Simulation summary

Cd₃Zn₄Te₇ (space group No. 160), neutral tellurium-site vacancy (V_Te) (site 6 of 7), 42-atom cell, from the pure elements by OFR2 (remark: doubtful: it includes the strain energy of another functional's geometry) => energy of formation 2.74 eV
Ba₂Au₃Zn₄Sn (space group No. 115), neutral zinc-site vacancy (V_Zn) (site 3 of 3), 30-atom cell, from the pure elements by HSE06 hybrid DFT (remark: doubtful: it includes the strain energy of another functional's geometry) => energy of formation 0.59 eV
ordered In₀.₂Al₀.₈As₀.₆Sb₀.₄ (space group No. 8), neutral indium on the arsenic site (In_As) (site 2 of 3), 30-atom cell, from the pure elements by MACE-MPA-0 (machine-learned potential) => energy of formation 2.18 eV
Ti₄Pt₃NiGe₄ (space group No. 160), neutral titanium-site vacancy (V_Ti) (site 3 of 4), 36-atom cell, from the pure elements by r2SCAN meta-GGA => energy of formation 4.47 eV
Pb7S5SeTe (space group Imm2), neutral Te-on-Pb antisite (site 7 of 7), 28-atom cell, from the pure elements by DFT (PBEsol) => energy of formation 2.04 eV
Hf₂Cr₃Ir (space group No. 194), neutral iridium-site vacancy (V_Ir), 36-atom cell, from the pure elements by DFT (PBEsol) => energy of formation 5.03 eV
Au5Ag6Cu (space group Immm), neutral Ag vacancy (next to 4 Ag, 6 Au and 2 Cu), 36-atom cell, from the pure elements by PET-OMAD-S (machine-learned potential) => energy of formation 0.88 eV
Sr₃ZrAl₂O₉ (space group No. 164), neutral aluminum-site vacancy (V_Al), 45-atom cell, from the pure elements by HSE06 hybrid DFT (remark: doubtful: it includes the strain energy of another functional's geometry) => energy of formation 16.04 eV
TiMo₄S₈Se₂, neutral titanium on the molybdenum site (Ti_Mo) (site 2 of 4) in a sheet, 30-atom cell, from the pure elements by PET-MAD-S 1.6 (machine-learned potential) => energy of formation -0.89 eV
Zr₂Ni₃Sn₂ (space group No. 160), neutral tin on the zirconium site (Sn_Zr) (13-fold site), 28-atom cell, from the pure elements by DFT (PBEsol) => energy of formation 2.22 eV
VSiC₂ (space group No. 156), neutral carbon-site vacancy (v_C) (site 1 of 6), 48-atom cell, from the pure elements by SevenNet-0 (machine-learned potential) => energy of formation 1.30 eV
Y₈CTe₃S₃ (space group No. 166), neutral yttrium-site vacancy (V_Y) (3-fold site), 30-atom cell, from the pure elements by r2SCAN+SOC (remark: doubtful: it includes the strain energy of another functional's geometry) => energy of formation 1.75 eV
Sr₂PtH₆ (space group No. 64), neutral strontium-site vacancy (V_Sr), 36-atom cell, from the pure elements by PET-OMat-S (machine-learned potential) => energy of formation 4.81 eV
RbKAuP (space group No. 38), neutral gold-site vacancy (V_Au), 32-atom cell, from the pure elements by r2SCAN meta-GGA => energy of formation 1.92 eV
ordered In₀.₈₇₅Ga₀.₁₂₅Se₀.₇₅S₀.₂₅ (space group No. 1), neutral gallium on the indium site (Ga_In) (site 6 of 7), 32-atom cell, from the pure elements by HSE06+D3(BJ) (remark: doubtful: it includes the strain energy of another functional's geometry) => energy of formation 0.07 eV
RbMgH₂F (space group No. 123), neutral native hydrogen interstitial (Hᵢ), 40-atom cell, from the pure elements by r2SCAN meta-GGA => energy of formation 2.89 eV
PdNi5Se8 (space group I-4m2), neutral Se-on-Ni antisite (4-fold site), 28-atom cell, from the pure elements by MACE-MPA-0 (machine-learned potential) => energy of formation 1.73 eV
ordered Cd₀.₅Zn₀.₅In₂O₄ (space group No. 160), neutral cadmium on the zinc site (Cd_Zn), 56-atom cell, from the pure elements by DFT-LDA (remark: doubtful: it includes the strain energy of another functional's geometry) => energy of formation 0.60 eV
CuMn₄GaSe₈ (space group No. 119), neutral selenium-site vacancy (V_Se) (next to 1 Ga and 3 Mn), 28-atom cell, from the pure elements by PET-OMat-S (machine-learned potential) => energy of formation 1.59 eV
CuInGa4Se8 (space group P-42m), neutral Ga interstitial, 28-atom cell, from the pure elements by r2SCAN meta-GGA => energy of formation 2.31 eV
InYAl₂N₄ (space group No. 156), neutral native indium interstitial (Inᵢ), under +3% of biaxial strain in the (0001) plane (on the ordered crystal's own axes), 32-atom cell, from the pure elements by PET-OMat-S (machine-learned potential) => energy of formation 4.12 eV
MgCu4Zn3 (space group P4/mmm), neutral Zn vacancy (site 2 of 3), 32-atom cell, from the pure elements by HSE06 hybrid DFT (remark: doubtful: it includes the strain energy of another functional's geometry) => energy of formation 1.58 eV
Pd₁₂Au₃Sb (space group No. 123), neutral palladium-site vacancy (V_Pd) (site 4 of 5), 32-atom cell, from the pure elements by DFT (PBEsol) => energy of formation 1.26 eV
Mg₂CdZn₃S₆ (space group No. 8), neutral cadmium on the magnesium site (Cd_Mg) (site 2 of 2), 24-atom cell, from the pure elements by r2SCAN meta-GGA => energy of formation 1.77 eV
LaAu₄AgGa₂ (space group No. 166), neutral native lanthanum interstitial (Laᵢ), 32-atom cell, from the pure elements by DFT (PBEsol) (remark: doubtful) => energy of formation 1.44 eV
MnRuFeAl (space group No. 160), neutral manganese on the aluminum site (Mn_Al), 32-atom cell, from the pure elements by r2SCAN meta-GGA (remark: doubtful) => energy of formation 1.31 eV
ordered Ga₀.₅Al₀.₅P₀.₆₂₅As₀.₃₇₅ (space group No. 25), neutral native arsenic interstitial (Asᵢ), 32-atom cell, from the pure elements by DFT-LDA (remark: doubtful: it includes the strain energy of another functional's geometry) => energy of formation 2.95 eV
Sc₂Au₃In (space group No. 164), neutral scandium on the indium site (Sc_In), 36-atom cell, from the pure elements by DFT (PBEsol) => energy of formation -0.64 eV
NbW₂MoTe₈ (space group No. 156), neutral niobium on the tellurium site (Nb_Te) (site 4 of 8), 36-atom cell, from the pure elements by r2SCAN+rVV10 => energy of formation 3.03 eV
Cs2HfF4Cl2 (space group C2/m), neutral F vacancy, 36-atom cell, from the pure elements by DFT (PBEsol) => energy of formation 6.42 eV
Cu₁₄ZnGe (space group No. 38), neutral copper-site vacancy (V_Cu) (site 1 of 7), 48-atom cell, from the pure elements by DFT (PBEsol) => energy of formation 1.32 eV
SrLaAuGe (space group No. 216), neutral lanthanum-site vacancy (V_La), 32-atom cell, from the pure elements by HSE06 hybrid DFT (remark: doubtful: it includes the strain energy of another functional's geometry) => energy of formation 2.89 eV